With SevenNet-l3i5 (machine-learned potential), we obtain for Sn2Co2Th (100) (space group P4/nmm) (4.4 Å film) an E_surf of 0.92 J/m2.
With PBE, we obtain for PtTe (10-10) (space group P63/mmc) (11.0 Å film) (remark: doubtful: it includes the strain energy of another functional's geometry) an E_surf of 0.31 J/m2.
Calculations on the (001) surface of Sb2O3 (space group Pccn) (10.8 Å film) with PBE (remark: doubtful: it includes the strain energy of another functional's geometry) yield an E_surf of 0.82 J/m2.
Calculations on IrCoSi4 (101) (space group P4/mmm) (9.6 Å film) with PET-OMat-S (machine-learned potential) yield an E_surf of 1.09 J/m2.
With PET-OMat-S (machine-learned potential), we obtain for Pb6SSe2Te3 (010) (space group C2/m) (19.9 Å film) an E_surf of 0.30 J/m2.
Calculations on a (11-20) slab of niccolite (NiAs) (7.2 Å film) with PBE (remark: doubtful: it includes the strain energy of another functional's geometry) yield an E_surf of 0.88 J/m2.
Calculations on C49-TiSi2 (001) (8.8 Å film) with PBEsol (remark: doubtful: it includes the strain energy of another functional's geometry) yield an E_surf of 1.84 J/m2.
Calculations on Co2Pd3CrO6 (010) (space group C2/m) (12.8 Å film) with PBEsol yield an E_surf of 1.55 J/m2.